1. amorphous SiO2 surface with 4.1 OH groups per nm², band of the wag of CH2 bonded to C and Si (mixed with the rock of CH3 bonded to C; one mode per cell) at the reacting site before the step O-H* + O-Si(nPr)Cl2* → (O)2Si(nPr)Cl* + HCl (earlier: Si(nPr)Cl3 binds at O-H and loses Cl as HCl), 1.5 nm² cell: r2SCAN+rVV10 (remark: one small patch, and a learned potential made the glass) share of the named motion in the band 61 %